{"compound": "Mg4Rh7P6", "space_group": "Im-3m", "method": "r2SCAN meta-GGA", "density ρ [g/cc]": 6.89, "formation energy with respect to competing phases [meV per atom]": -12, "cohesive energy per atom [eV per atom]": 4.68, "Fermi-level density of states [per eV per atom]": 0.26}
{"compound": "SrSnN₂", "space_group": "P6₃/mmc, No. 194", "method": "r2SCAN meta-GGA", "density ρ [g/cc]": 6.80, "formation energy with respect to competing phases [meV per atom]": 85, "cohesive energy per atom [eV per atom]": 4.06}
{"compound": "Re3SnAs6", "space_group": "R-3m", "method": "r2SCAN+rVV10", "density ρ [g/cc]": 10.78, "formation energy with respect to competing phases [meV per atom]": 21, "cohesive energy per atom [eV per atom]": 4.67}
{"compound": "Li₄MgS₃", "space_group": "R-3m, No. 166", "method": "r2SCAN meta-GGA", "density ρ [g/cc]": 1.95, "cohesive energy per atom [eV per atom]": 3.64}
{"compound": "LuYBi₂", "space_group": "R-3m, No. 166", "method": "r2SCAN meta-GGA", "density ρ [g/cc]": 9.22, "cohesive energy per atom [eV per atom]": 4.27, "Fermi-level density of states [per eV per atom]": 0.114}
{"compound": "Sr₃Cu₂Zn₂Sb₄", "space_group": "P-3m1, No. 164", "method": "r2SCAN meta-GGA", "density ρ [g/cc]": 5.72, "formation energy with respect to competing phases [meV per atom]": -2, "cohesive energy per atom [eV per atom]": 3.12, "Fermi-level density of states [per eV per atom]": 0.02}
{"compound": "AgPbBiSe₃", "space_group": "P3m1, No. 156", "method": "r2SCAN+rVV10", "density ρ [g/cc]": 8.09, "formation energy with respect to competing phases [meV per atom]": 17, "cohesive energy per atom [eV per atom]": 3.25}
{"compound": "KSnClF₂", "space_group": "P2₁/m, No. 11", "method": "r2SCAN+rVV10", "density ρ [g/cc]": 3.39, "formation energy with respect to competing phases [meV per atom]": 55, "cohesive energy per atom [eV per atom]": 3.84}
{"compound": "Pt₃CuAl₈", "space_group": "I4/mmm, No. 139", "method": "DFT-LDA", "density ρ [g/cc]": 7.31, "Fermi-level density of states [per eV per atom]": 0.38}
{"compound": "CsAgCl₂", "space_group": "R-3m, No. 166", "method": "r2SCAN meta-GGA", "density ρ [g/cc]": 4.37, "formation energy with respect to competing phases [meV per atom]": 97, "cohesive energy per atom [eV per atom]": 2.91}
{"compound": "Sb2SeS2", "space_group": "P3m1", "method": "r2SCAN meta-GGA", "density ρ [g/cc]": 4.83, "formation energy with respect to competing phases [meV per atom]": 57, "cohesive energy per atom [eV per atom]": 2.95}
{"compound": "HgC₂N₃", "space_group": "P-1, No. 2", "method": "optB86b-vdW", "density ρ [g/cc]": 4.69, "formation energy with respect to competing phases [meV per atom]": 446}
{"compound": "NbWO₅(ClO₂)", "space_group": "P-1, No. 2", "method": "r2SCAN+rVV10", "density ρ [g/cc]": 5.09, "formation energy with respect to competing phases [meV per atom]": 113, "cohesive energy per atom [eV per atom]": 5.52}
{"compound": "Li₂TbO₂", "space_group": "I4/mmm, No. 139", "method": "r2SCAN meta-GGA", "density ρ [g/cc]": 7.02, "formation energy with respect to competing phases [meV per atom]": 382, "Fermi-level density of states [per eV per atom]": 0.15}
{"compound": "K₂Au₃", "space_group": "Immm, No. 71", "method": "r2SCAN+rVV10", "density ρ [g/cc]": 8.45, "formation energy with respect to competing phases [meV per atom]": -25, "cohesive energy per atom [eV per atom]": 2.97, "Fermi-level density of states [per eV per atom]": 0.20}
{"compound": "ScTeCl", "space_group": "Cmcm, No. 63", "method": "r2SCAN+rVV10", "density ρ [g/cc]": 4.16, "formation energy with respect to competing phases [meV per atom]": 38, "cohesive energy per atom [eV per atom]": 4.56}
{"compound": "CaBrCl", "space_group": "Pmn21", "method": "r2SCAN meta-GGA", "density ρ [g/cc]": 2.83, "formation energy with respect to competing phases [meV per atom]": 7, "cohesive energy per atom [eV per atom]": 4.09}
{"compound": "thallium indium selenide", "space_group": "Fd-3m, No. 227", "expt.": "TlInSe2 (tetragonal, I4/mcm): density 7.18 g/cm³ (single crystal, 293 K)", "method": "r2SCAN+rVV10", "density ρ [g/cc]": 7.52, "formation energy with respect to competing phases [meV per atom]": 62, "cohesive energy per atom [eV per atom]": 3.20}
{"compound": "Ni₂Zn₃", "space_group": "I4/mmm, No. 139", "method": "r2SCAN meta-GGA", "density ρ [g/cc]": 8.61, "formation energy with respect to competing phases [meV per atom]": 27, "cohesive energy per atom [eV per atom]": 2.95, "Fermi-level density of states [per eV per atom]": 0.34}
{"compound": "Cd2PI", "space_group": "P-4m2", "method": "r2SCAN+rVV10", "density ρ [g/cc]": 5.07, "cohesive energy per atom [eV per atom]": 2.24}
{"compound": "BaIn₂Po₄", "space_group": "I422, No. 97", "method": "r2SCAN+rVV10", "density ρ [g/cc]": 7.20, "formation energy with respect to competing phases [meV per atom]": 10, "cohesive energy per atom [eV per atom]": 3.22}
{"compound": "TeO2", "space_group": "P-421m", "expt.": "TeO2 (P41212): cohesive energy 241.8 kcal/mol; TeO2 (α (paratellurite), P41212): density 6 g/cm³ (single crystal)", "method": "r2SCAN meta-GGA", "density ρ [g/cc]": 5.00, "formation energy with respect to competing phases [meV per atom]": 7, "cohesive energy per atom [eV per atom]": 3.70}
{"compound": "CsNbS₂", "space_group": "R3m, No. 160", "method": "r2SCAN meta-GGA", "density ρ [g/cc]": 5.32, "formation energy with respect to competing phases [meV per atom]": 140, "cohesive energy per atom [eV per atom]": 4.53}
{"compound": "Mg₂SnCl₆", "space_group": "P-31m, No. 162", "method": "r2SCAN+rVV10", "density ρ [g/cc]": 2.81, "formation energy with respect to competing phases [meV per atom]": 58, "cohesive energy per atom [eV per atom]": 3.50}
{"compound": "TaSeS", "space_group": "P3m1, No. 156", "method": "r2SCAN+D4", "density ρ [g/cc]": 7.67, "formation energy with respect to competing phases [meV per atom]": 29, "Fermi-level density of states [per eV per atom]": 0.53}
{"compound": "Ba₅SrPtHg₂", "space_group": "I4mm, No. 107", "method": "r2SCAN meta-GGA", "density ρ [g/cc]": 5.72, "formation energy with respect to competing phases [meV per atom]": 20, "cohesive energy per atom [eV per atom]": 2.58, "Fermi-level density of states [per eV per atom]": 0.64}
{"compound": "Rb₃C₆H₂", "space_group": "R-3m, No. 166", "method": "r2SCAN+rVV10", "density ρ [g/cc]": 2.81, "formation energy with respect to competing phases [meV per atom]": 6, "cohesive energy per atom [eV per atom]": 4.99, "Fermi-level density of states [per eV per atom]": 0.18}
{"compound": "CaBeGe", "space_group": "P4/nmm, No. 129", "method": "r2SCAN meta-GGA", "density ρ [g/cc]": 3.62, "formation energy with respect to competing phases [meV per atom]": 66, "cohesive energy per atom [eV per atom]": 3.70, "Fermi-level density of states [per eV per atom]": 0.10}
{"compound": "NbO(PO4)", "space_group": "P4/nmm", "method": "r2SCAN meta-GGA", "density ρ [g/cc]": 3.98, "formation energy with respect to competing phases [meV per atom]": 30, "cohesive energy per atom [eV per atom]": 6.10}
{"compound": "NaGaI₂", "space_group": "Cmcm, No. 63", "method": "r2SCAN+rVV10", "density ρ [g/cc]": 4.43, "formation energy with respect to competing phases [meV per atom]": 76, "cohesive energy per atom [eV per atom]": 2.63}
{"compound": "CoCu2Ga4", "space_group": "P4/mmm", "method": "DFT-LDA", "density ρ [g/cc]": 8.45, "Fermi-level density of states [per eV per atom]": 0.31}
{"compound": "Nb₆C₅", "space_group": "P3₁12, No. 151", "method": "r2SCAN meta-GGA", "density ρ [g/cc]": 7.62, "formation energy with respect to competing phases [meV per atom]": -21, "cohesive energy per atom [eV per atom]": 7.67, "Fermi-level density of states [per eV per atom]": 0.32}